Task: estimate the N12 result for Sc6SbS4 [P21/m].
Answer: DOS within ~0.4 eV of E_F 0.654 states/eV per atom

Task: estimate the HSE06+D3(BJ) result for Nb2MoVS8 [Pmm2].
Answer: DOS within ~0.4 eV of E_F 0.150 states/eV per atom, electron spin polarization in an energy window around E_F -8.16 % and maximum site-projected spin moment 1.417 μB

Task: estimate the r²SCAN result for a neutral Br vacancy in RbMnVBr6 [P312] (27-atom cell) (remark: doubtful: the cells may be in different spin or electronic states, so their differences needn't come from the stated change).
Answer: DOS within ~0.4 eV of E_F 0.210 states/eV per atom

Task: estimate the LDA result for InSb2Se4 [C2/m].
Answer: DOS within ~0.4 eV of E_F 0.376 states/eV per atom